Simulation summary

| formula | space group | case | functional | remark | result |
|---|---|---|---|---|---|
| Cs4Au2AsSb | Amm2, No. 38 | neutral arsenic-on-antimony antisite defect, 32-atom cell, from the pure elements | r²SCAN | - | E_f 0.10 eV |
| Ba2SnGeO6 | P21, No. 4 | - | r²SCAN | - | formation energy per atom -2.40 eV per atom |
| Zr2ZnN | R-3m | (11-20) surface, 4.9 Å film | r2SCAN+SOC | - | D(E) averaged from about 0.2 eV below to about 0.2 eV above EF 0.556 states/eV per atom |
| CoIn5 (100) | I4/mcm, No. 140 | 3.5 Å film | MS-B86bl | - | degree of spin polarisation around EF 18.21 %; maximum spin magnetic moment on a single atom 0.765 μ_B |
| HfTiAl4 | F-43m, No. 216 | neutral vacant titanium site, 48-atom cell | r²SCAN | - | average outward breathing displacement of the defect's nearest neighbours 0.024 angstrom; maximum host-atom displacement Δr_max 0.037 angstrom |
| Na2NiO3 | C2/m | - | HSE06 | - | calculated band gap 2.57 eV |
| NaMn3O6 | C2/m | (010) surface, 12.6 Å film | LDA+U | - | maximum spin magnetic moment on a single atom 3.909 μ_B |
| Pd9AgSn2 | P4/mmm, No. 123 | - | PBEsol | - | D(E) averaged from about 0.4 eV below to about 0.4 eV above EF 0.785 states/eV per atom |
| Mg4SeSTe2 | I-4, No. 82 | - | LDA | - | direction-averaged hole mass mh (harmonic mean) 0.617 m₀ |
| CdHgOSe (100) | Pca21, No. 29 | 10.0 Å film | HSE12s+SOC | doubtful: this k-mesh is coarse for a metal | E_vac − E_CBM 4.81 eV |
| Zr2Si | I4/mcm, No. 140 | cadmium dopant on a silicon site, 25% Cd | HSEsol | - | D(E) averaged from about 0.4 eV below to about 0.4 eV above EF 0.538 states/eV per atom |
| AgCuHgSiSe4 | I-4 | Cd substituting for Hg, 1 in 4 | r2SCAN+D3(BJ)-ATM | - | substitution energy -0.94 eV |
| TiFe2Co5 | I4/mmm, No. 139 | neutral iron-on-titanium antisite defect, 32-atom cell | PBEsol | doubtful | D(E) averaged from about 0.4 eV below to about 0.4 eV above EF 1.047 states/eV per atom; degree of spin polarisation around EF -59.96 %; net spin magnetic moment per cell 49.89 μ_B; maximum spin magnetic moment on a single atom 2.760 μ_B |
| InGa4Al3Sb8 | R3m | Pb substituting for Ga (site 4 of 4), 1 in 16 | HSE06 | - | substitution energy 1.44 eV |
| Ta4Nb2C5 | C2/m | (110) surface, 9.0 Å film | r2SCAN+SOC | - | calculated band gap 0.00 eV |
| SnSi2Ge3 | P-4m2, No. 115 | neutral vacant silicon site (site 1 of 2), 24-atom cell, from the pure elements | r²SCAN | - | E_f 2.87 eV |